First-principles data

With DFT-PBEsol, we obtain for Ti₈PbSi₃N₄ in R-3m, rhombohedral a second-order elastic constant C33 of 312.2 GPa, a second-order elastic constant C44 of 25.83 GPa, a highest phonon frequency at q = 0 for the cell used in the calculation of 654.1 cm^-1, a Poisson's ratio (Voigt–Reuss–Hill average) of 0.381, a longitudinal wave velocity of the polycrystalline aggregate of 6.271 km s⁻¹ and a polycrystalline shear wave velocity of 2.746 km s⁻¹.
Calculations on the (11-20) surface of CdBiSb in P3m1 (8.5 Å film) with DFT (LDA) (remark: doubtful) yield a vacuum work function of 4.46 eV.
With DFT-r2SCAN, we obtain for the (11-20) facet of MnFe₃Co₃ in R3m, rhombohedral (3.7 Å slab) (remark: doubtful) a specific surface energy of 2.23 J/m^2.
Calculations on neutral V_Pd in PdPtGe in P31m, trigonal (27-atom host supercell) with DFT-r2SCAN yield an average DOS within approximately ±0.4 eV of the Fermi level of 0.239 states/eV per atom.
With DD-r2SCANH, we obtain for neutral Heᵢ in KInW₂O₈ (potassium indium tungstate) in P-3m1, trigonal (36-atom host supercell) a calculated widest band gap in the vicinity of the Fermi level of 8.538 eV and a calculated HOMO-LUMO gap of 8.538 eV.
With PBEsol+SOC, we obtain for Ir_Pt (next to 1 Al, 7 Ni and 4 Pt) in Pt₆Ni₅Al in C2/m, monoclinic (16.7% Ir doping) an average DOS within approximately ±0.4 eV of the Fermi level of 1.413 states/eV per atom, a total magnetization of the cell of 2.029 μB, a highest spin moment of any atom of 0.401 μB and a maximum absolute local orbital moment of 0.037 μB.
With DFT-PBEsol, we obtain for Mo_Ta in TaO₂F (tantalum dioxyfluoride) in Ima2, orthorhombic (1 of 8 replaced) (remark: doubtful: the moment doesn't fit the electron count, so bands are partly filled on this k-mesh) a total magnetization of the cell of 0.760 μB and a highest spin moment of any atom of 0.273 μB.
Calculations on neutral V_Ga in Sr₃Ga₂As₄ in C2/c, monoclinic (36-atom host supercell) with r2SCAN+D3(BJ) yield a total magnetization of the cell of 1 μB and a highest spin moment of any atom of 0.307 μB.
With DFT-r2SCAN, we obtain for neutral V_Ba in Ba₂TiNbO₆ in Fm-3m, cubic (40-atom host supercell) a mean radial displacement of the defect's first coordination shell (positive outward) of 0.045 Å and a maximum displacement of a host atom from its unrelaxed position of 0.116 Å.
With PET-OMAD-S (machine-learned potential), we obtain for SnBGe₁₀ in P1, triclinic (large pair separation) a pair interaction energy (negative = attractive) of 0.129 eV.
Calculations on the (110) surface of Hf4MnFe3 in P4/mmm (11.0 Å film) with DFT-r2SCAN yield an average DOS within approximately ±0.2 eV of the Fermi level of 0.599 states/eV per atom, a spin polarization near the Fermi level of -32.15 % and a highest spin moment of any atom of 3.498 μB.
Calculations on the (001) surface of SmOF in Pnma (3.4 Å film) with DFT-PBEsol yield an average nearest-neighbor distance ⟨d_NN⟩ of 2.235 Å, a film thickness measured between the outermost atomic centers of 2.079 Å and a shortest interatomic distance of 2.172 Å.
Calculations on the (11-20) facet of BaRhO₆I in P312, trigonal (7.9 Å slab) with DFT-PBEsol yield an E_vac − E_CBM of 4.78 eV.
Calculations on Cs2TlTiCl6 in Fm-3m with DFT-HSE06 (remark: doubtful) yield a calculated widest band gap in the vicinity of the Fermi level of 2.643 eV.
With DFT-r2SCAN, we obtain for Ti₂V₃Si₄ in P2₁/c, monoclinic a volume of 13.7 A^3/atom.
With DFT-PBEsol, we obtain for the (110) facet of AgCu₄ in P4/nmm, tetragonal (7.6 Å slab) an average DOS within approximately ±0.2 eV of the Fermi level of 0.298 states/eV per atom.
With DFT-r2SCAN, we obtain for the (010) facet of InBiS₂ in C2/m, monoclinic (7.4 Å slab) a specific surface energy of 0.31 J/m^2.
With DFT-r2SCAN, we obtain for the (10-10) surface of RhAl6Ge2 in P-62m (11.6 Å film) a vacuum work function of 3.83 eV.
With DFT-HSE06, we obtain for In_Ga in NiGa₄Al in I4/mcm, tetragonal (1 of 16 replaced) (remark: doubtful) an average DOS within approximately ±0.4 eV of the Fermi level of 0.174 states/eV per atom.
Calculations on Hf₅Zr₂N₇ in I4/mmm, tetragonal with DFT-PBEsol yield a second-order elastic constant C33 of 633.8 GPa, a second-order elastic constant C44 of 128.5 GPa and a Poisson's ratio (Voigt–Reuss–Hill average) of 0.245.
Calculations on La_Y in YSc₇ in Fm-3m, cubic (1 of 4 replaced) with DFT-PBEsol yield an average DOS within approximately ±0.4 eV of the Fermi level of 1.731 states/eV per atom.
Calculations on the (110) facet of Y₄TaN₅ in I4, tetragonal (10.5 Å slab) with DFT-HSE06 (remark: doubtful: it includes the strain energy of another functional's geometry) yield a specific surface energy of 1.83 J/m^2.
Calculations on the (001) facet of Hf₄TiN₄ in I4/m, tetragonal (9.0 Å slab) with DFT-PBEsol yield a vacuum work function of 2.94 eV.
Calculations on neutral V_Ga (site 2 of 4) in InGa₄AlP₆ in Pmm2, orthorhombic (pure-element reservoirs, 24-atom supercell) with DFT-r2SCAN yield a defect formation energy of 4.85 eV.
With DFT-r2SCAN, we obtain for Ti₂TaAl₉ in Fmmm, orthorhombic a cell length a of 5.407 Å, a b lattice parameter of 8.555 Å and a unit-cell parameter c of 16.22 Å.
With mTASK, we obtain for Sn_Bi in Bi₂MoO₆ in P4₂/mnm, tetragonal (25% Sn doping) a calculated widest band gap in the vicinity of the Fermi level of 0.614 eV and a calculated HOMO-LUMO gap of 0.000 eV. As measured, undoped Bi2MoO6 (Pca21) has an optical gap of 2.72 eV (direct transition assumed, diffuse reflectance Tauc plot).
Calculations on Hg_Ga in Hf₂Zn₂Ga in P4/mbm, tetragonal (1 of 6 replaced) with DFT-r2SCAN yield a substitutional energy of 0.57 eV.
With optB88-vdW, we obtain for As_Se (site 2 of 3) in a sheet of ordered MoS₀.₅Se₁.₅ (1 of 18 replaced) a calculated widest band gap in the vicinity of the Fermi level of 1.453 eV and a calculated HOMO-LUMO gap of 0.000 eV.
With DFT-r2SCAN, we obtain for Cu_Ir (next to 1 Cr and 11 Ir) in CrIr₈ in I4/mmm, tetragonal (1 of 24 replaced) a cell length a of 8.094 Å, a unit-cell parameter c of 3.803 Å, an avg. dopant–NN distance (12 neighbors) of 2.724 Å and a ΔV/V (per-atom volumes) of -0.431 %.
With DFT (LDA), we obtain for the (100) facet of ordered GaAs₀.₈Sb₀.₂ in I-4, tetragonal (18.2 Å slab) an E_vac − E_CBM of 3.77 eV.
With WC, we obtain for NaPb₄B₃N₆ in Im-3m, cubic (remark: doubtful: it includes the strain energy of another functional's geometry) a formation energy per atom of -0.11 eV per atom.
Calculations on Sn₂Ge₃C in P3m1, trigonal with rMS-RPBEl yield an average DOS within approximately ±0.4 eV of the Fermi level of 0.134 states/eV per atom.